Computed values

formula	theory	remark	energy penalty for substitutional occupancy by Sn relative to its most stable state there [eV]	relative energy of the substitutional Sn–vacancy pair on Rh sites, referenced to the most stable Sn state there [eV]	Sn interstitial(cy) energy relative to the Sn ground-state configuration there [eV]
Sn diffusion along the Σ3 (112)[1-10] symmetric tilt grain boundary in fcc Rh	RPBE	the same calculation in r2SCAN missed its lab check	0.00	0.95	2.38